First-principles data

With DFT (r2SCAN), we obtain for Na2ScInS4 (space group P2/m) an average QTAIM atomic volume of Na of 9.1 Å³, an average QTAIM atomic volume of Sc of 10.2 Å³, an average QTAIM atomic volume of In of 14.9 Å³ and an average QTAIM atomic volume of S of 30.4 Å³.

With r2SCAN+rVV10, we obtain for HAsTeO5 (space group P21/c) an average QTAIM atomic volume of H of 1.3 Å³, an average QTAIM atomic volume of As of 7.6 Å³, an average QTAIM atomic volume of Te of 16.3 Å³ and an average QTAIM atomic volume of O of 15.2 Å³.

Calculations on LaYCo17 (space group R3m) with DFT (r2SCAN) yield an average QTAIM atomic volume of La of 18.9 Å³, an average QTAIM atomic volume of Y of 14.2 Å³ and an average QTAIM atomic volume of Co of 12.4 Å³.

With DFT (r2SCAN), we obtain for YNi2Zn4 (space group P42/mnm) an average QTAIM atomic volume of Y of 15.4 Å³, an average QTAIM atomic volume of Ni of 16.1 Å³ and an average QTAIM atomic volume of Zn of 14.2 Å³.